{"formula": "In4Al2SbAs5", "sg": "P3m1", "xc": "GAM", "remark": "without LO-TO splitting", "highest Γ-point phonon frequency [cm-1]": 313}
{"formula": "AlIn2Sb3", "sg": "Imm2", "case": "-1% uniaxial strain along [100]", "xc": "HSE06", "near-Fermi-level density of states (DOS, window half-width ≈ 0.4 eV) [states/eV per atom]": 0.288}
{"formula": "ordered ZrSe0.75Te1.25", "case": "two-dimensional structure", "xc": "r2SCAN+rVV10", "ionization potential [eV]": 5.0}
{"formula": "TiRhCoCu", "sg": "Pmmm, No. 47", "xc": "LDA", "near-Fermi-level density of states (DOS, window half-width ≈ 0.2 eV) [states/eV per atom]": 0.845, "mean Fermi velocity ⟨vF⟩ [10⁵ m/s]": 2.347, "spin polarisation of the electronic states near the Fermi level [%]": -61.37, "highest spin moment of any atom [Bohr magnetons]": 0.583, "MAE per atom (> 0 for easy axis) [meV/atom]": 0.029, "MAE density (easy axis if positive) [MJ/m³]": 0.378}
{"formula": "MgCdZnHgS4", "sg": "Pmm2, No. 25", "xc": "AM05", "harmonic average of the effective mass of holes over crystal directions [mₑ]": 0.393}
{"formula": "CSe2", "sg": "Cmce, No. 64", "case": "pressure: 0.5 GPa", "xc": "HSE06+D3", "bulk modulus [GPa]": 7}
{"formula": "TiPt2Ni", "sg": "I4/mmm", "xc": "BEEF-vdW", "cell volume per atom [Å³ per atom]": 14}
{"formula": "MoMn3", "sg": "Cmcm, No. 63", "xc": "MACE-MPA-0 (machine-learned potential)", "softest optical mode frequency at q = 0 (negative if unstable) [cm-1]": 94.46}
{"formula": "ZrMo3", "sg": "Immm, No. 71", "case": "using the TiMo3 cell parameters", "xc": "mBEEF", "near-Fermi-level density of states (DOS, window half-width ≈ 0.2 eV) [states/eV per atom]": 0.558, "mean Fermi velocity ⟨vF⟩ [10⁵ m/s]": 6.791}
{"formula": "C14H18Br2At2N2", "sg": "P-1", "xc": "PBEsol", "remark": "doubtful", "harmonic average of the effective mass of holes over crystal directions [mₑ]": 3.613}
{"formula": "α-PbO", "sg": "P4/nmm", "case": "+2% uniaxial strain along [100], other dimensions held", "xc": "rVV10", "electron effective mass m* [mₑ]": 0.31}
{"formula": "LaScRu2O6", "sg": "R3, No. 146", "xc": "MN15-L", "near-Fermi-level density of states (DOS, window half-width ≈ 0.2 eV) [states/eV per atom]": 0.417, "spin polarisation of the electronic states near the Fermi level [%]": -99.96, "highest spin moment of any atom [Bohr magnetons]": 0.874}